ScIn(AsO4)2(1 0 1) surface [I-4m2, no. 119], In termination above 2 O, from the bulk band edges | r²SCAN | E_vac − E_VBM: 7.25 eV
Sr5In2P6(1 0 0) surface [Pbam, no. 55], Sr termination above P and P | r2SCAN+rVV10 | E_vac − EF: 3.30 eV
PdGe0.75Si0.25 [Pnma, no. 62], random substitutional alloy | r²SCAN | mean nearest-neighbour Pd–Ge distance: 2.58 Å | mean nearest-neighbour Pd–Si distance: 2.52 Å | average first-neighbour Ge–Ge interatomic distance: 2.92 Å | mean nearest-neighbour Ge–Si distance: 2.90 Å | average first-neighbour Si–Si interatomic distance: 2.89 Å
Ca5Pd2In(1 1 0) surface [I4/mcm, no. 140], Pd termination above Ca4Pd2 | r²SCAN | E_vac − EF: 3.26 eV